DFT results

r²SCAN+rVV10 gives a single Mo adatom on the Cu(111) surface whose outermost layer is one-quarter Au (remark: the added element's arrangement is assumed) an exchange-reaction energy with a surface atom of -0.164 eV.